First-principles data

Crystal, System, Method, Remark, Minimum bond distance r_min(Hf–N) [Å], Longest Hf–N bond length [Å], d_min(Hf_ads–O_surf) [Å], Distance from Hf to the farthest surface O atom bonded to it [Å], Δz above the uppermost heavy atom of the adsorbate-free surface [Å]
bare monoclinic HfO2(-111), "Hf atom (in C4H12HfN2; bonded to 2 N, and to 3 O of the surface) of the adsorbed product of the step Hf(NMe2)3* → Hf(NMe2)2* + NMe2* (earlier: Hf(NMe2)4 dissociates at its bond to NMe2), coverage 0.76 per nm²", r2SCAN+rVV10, the product may have lower forms, 2.03, 2.13, 1.92, 2.54, 1.2